First-principles data

| Compound | System | Theory | Remark | d(La_mol···H_inh), shortest [Å] | Precursor La height above the top non-hydrogen atom of the undisturbed layer [Å] | net charge of the adsorbed molecule by Bader charge analysis [e] |
|---|---|---|---|---|---|---|
| amorphous SiO2 film surface with an areal OH density of 4.1/nm² | tris(cyclopentadienyl)lanthanum adsorbed on a full inhibitor layer of (dimethylamino)trimethylsilane (bound by SiMe3(NMe2) + H* → SiC3H9* + C2H7N; 2.8 per nm²), supercell area of 1.45 nm² | r2SCAN+rVV10 | one patch of a glass that a learned potential made; the slab has a lower form | 2.74 | 1.7 | 0.01 |